When boron atoms inserted at random interstitial positions in W in Im-3m (3.0 per 100 lattice sites) is calculated with r²SCAN on PBEsol geometries, the estimated relative weight of W states in the Fermi-level PDOS is 99 % and the estimated relative weight of B states in the Fermi-level PDOS is 1 %.
When disorder due to antisite defects in TiSi in Pnma (long-range order parameter 0.75, where 1 is ordered and 0 random) is calculated with r²SCAN on PBEsol geometries (remark: run without spin, though such a defect may be magnetic; the lattice partly rebuilt itself on relaxing; a cell changed shape, which a film might not allow), the estimated relative weight of Ti states in the Fermi-level PDOS is 93 % and the estimated relative weight of Si states in the Fermi-level PDOS is 7 %.
When randomly distributed Ge_Si substitutional defects in MoSi2 in I4/mmm (5.8 per 100 lattice sites, or 9% of the Si sites) is calculated with r²SCAN on PBEsol geometries, the estimated relative weight of Mo states in the Fermi-level PDOS is 84 %, the estimated relative weight of Si states in the Fermi-level PDOS is 14 % and the estimated relative weight of Ge states in the Fermi-level PDOS is 2 %.
When randomly placed N vacancies in HfN in Fm-3m (12.0 per 100 lattice sites, or 24% of the N sites) is calculated with r²SCAN on PBEsol geometries, the estimated relative weight of Hf states in the Fermi-level PDOS is 88 % and the estimated relative weight of N states in the Fermi-level PDOS is 12 %.
When carbon atoms inserted at random interstitial positions in Cu in Fm-3m (5.8 per 100 lattice sites) is calculated with r²SCAN on PBEsol geometries, the estimated relative weight of Cu states in the Fermi-level PDOS is 95 % and the estimated relative weight of C states in the Fermi-level PDOS is 5 %.
When randomly distributed P_Ir substitutional defects in Ir in Fm-3m (5.8 per 100 lattice sites) is calculated with r²SCAN on PBEsol geometries, the estimated relative weight of Ir states in the Fermi-level PDOS is 99 % and the estimated relative weight of P states in the Fermi-level PDOS is 1 %.
When randomly distributed Al_Ti substitutional defects in TiAl3 in I4/mmm (D022 structure, 3.1 per 100 lattice sites, or 12% of the Ti sites) is calculated with r²SCAN on PBEsol geometries, the estimated relative weight of Ti states in the Fermi-level PDOS is 84 % and the estimated relative weight of Al states in the Fermi-level PDOS is 16 %.
We ran r²SCAN on PBEsol geometries on randomly placed Si vacancies in Hf2Si in I4/mcm (6.2 per 100 lattice sites, or 19% of the Si sites) and found that its estimated relative weight of Hf states in the Fermi-level PDOS is 96 % and its estimated relative weight of Si states in the Fermi-level PDOS is 4 %.
We ran r²SCAN on PBEsol geometries on randomly distributed C_N substitutional defects in Ta2N in P-3m1 (12.1 per 100 lattice sites, or 36% of the N sites) and found that its estimated relative weight of Ta states in the Fermi-level PDOS is 96 %, its estimated relative weight of N states in the Fermi-level PDOS is 3 % and its estimated relative weight of C states in the Fermi-level PDOS is 1 %.
We ran r²SCAN on PBEsol geometries on randomly placed Rh vacancies in RhAl in Pm-3m (11.8 per 100 lattice sites, or 24% of the Rh sites) and found that its estimated relative weight of Rh states in the Fermi-level PDOS is 88 % and its estimated relative weight of Al states in the Fermi-level PDOS is 12 %.
We ran r²SCAN on PBEsol geometries on randomly distributed Lu_Al substitutional defects in LuAl3 in Pm-3m (5.8 per 100 lattice sites, or 8% of the Al sites) and found that its estimated relative weight of Lu states in the Fermi-level PDOS is 75 % and its estimated relative weight of Al states in the Fermi-level PDOS is 25 %.
When hydrogen atoms inserted at random interstitial positions in Ti in P63/mmc (6.2 per 100 lattice sites) is calculated with r²SCAN on PBEsol geometries, the estimated relative weight of Ti states in the Fermi-level PDOS is 100 % and the estimated relative weight of H states in the Fermi-level PDOS is 0.0 %.
We ran r²SCAN on PBEsol geometries on carbon atoms inserted at random interstitial positions in WSi2 in I4/mmm (3.2 per 100 lattice sites) (remark: the interstitials may not be on their most stable site) and found that its estimated relative weight of W states in the Fermi-level PDOS is 79 %, its estimated relative weight of Si states in the Fermi-level PDOS is 18 % and its estimated relative weight of C states in the Fermi-level PDOS is 3 %.
We ran r²SCAN on PBEsol geometries on random vacancies on the Si sublattice of Ru2Si in Pnma (6.2 per 100 lattice sites, or 19% of the Si sites) (remark: many defects may have changed form on relaxing; a cell changed shape, which a film might not allow; not fully relaxed) and found that its estimated relative weight of Si states in the Fermi-level PDOS is 1 % and its estimated relative weight of Ru states in the Fermi-level PDOS is 99 %.
We ran r²SCAN on PBEsol geometries on randomly distributed Ca_Si substitutional defects in CaSi2 in R-3m (6.1 per 100 lattice sites, or 9% of the Si sites) (remark: the lattice partly rebuilt itself on relaxing; a cell changed shape, which a film might not allow) and found that its estimated relative weight of Ca states in the Fermi-level PDOS is 51 % and its estimated relative weight of Si states in the Fermi-level PDOS is 49 %.
When antisite disorder in TiSi2 in Cmcm (long-range order parameter 0.75, where 1 is ordered and 0 random) is calculated with r²SCAN on PBEsol geometries, the estimated relative weight of Ti states in the Fermi-level PDOS is 81 % and the estimated relative weight of Si states in the Fermi-level PDOS is 19 %.